crystal; method; remark; density of the dielectric [g/cc]; electronic dielectric constant of the gate insulator
4H-SiC channel with an a-Ge0.9Zr0.1O2 dielectric; r2SCAN; a learned potential made the glass; 3.614; 2.650
InP channel with an a-SiO2 dielectric; r2SCAN; "a learned potential made the glass; this method failed its lab check"; 2.308; 2.179